DFT results

Crystal; Symmetry; Case; Functional; Remark; Result
Cd4SSe2Te; I-42m, tetragonal; (100) surface plane, film thickness 9.2 Å; DFT-HSE06; doubtful: the cell's symmetry or starting geometry may have kept it from a lower structure; calculated band gap 1.03 eV
TiWGe2Si2; F222, orthorhombic; -; HISS; -; density of states within about 0.4 eV of the Fermi level 0.183 states/eV per atom
Y4Al4O11; Pm, monoclinic; neutral aluminum vacancy (5-fold site), 38-atom host supercell, chemical potentials taken from the elemental phases; DFT-HSE06; -; formation energy 2.60 eV
RhCo2Al4; R-3m, rhombohedral; neutral aluminum self-interstitial, 28-atom host supercell, chemical potentials taken from the elemental phases; BEEF-vdW; doubtful: it includes the strain energy of another functional's geometry; formation energy -0.47 eV